Computed values

At the r2SCAN+rVV10 level, Li$_{3}$PS$_{4}$(110) surface (Pmn2$_{1}$, No. 31) shows an E$_{vac}$ − E$_{VBM}$ of 5.99 eV. According to r²SCAN, SnGeSi$_{2}$ (Pna2$_{1}$, No. 33) has an E$_{f}$ of 0.07 eV per atom. According to r²SCAN, Co$_{4}$Be$_{3}$Si (Im$\bar{3}$m, No. 229) has an elastic shear modulus of 160 GPa and a modulus of elasticity of 391 GPa. At the HSE06 level, Dy2ScAlO6 (P21/c) (remark: 4f levels left out) shows a theoretical band-gap energy of 6.35 eV. At the r²SCAN level, La$_{2}$Zr$_{2}$O$_{5}$S$_{2}$ (I4/mmm, No. 139) shows a magnetic moment of 0.00 μB/atom. At the r2SCAN+U level, Ni$_{3}$GeO$_{5}$ (P$\bar{3}$1m, No. 162) shows a maximum local moment m$_{max}$ of 1.67 μB, a saturation magnetisation μ_0M_s of 0.00 T and a FM stabilisation energy against the most favourable competing order of -54 meV per magnetic atom. At the Meep, on r2SCAN with the gap of HSE06 level, SrMg$_{2}$N$_{2}$ (Pnma, No. 62) shows a wire-grid polarizer extinction ratio at 193 nm of 31.1 dB and a wire grid polarizer transmission (193 nm) of 27 %. At the HSE06 level, In$_{2}$Ga$_{2}$AsP$_{3}$ (C2, No. 5) shows a theoretical band-gap energy of 1.63 eV.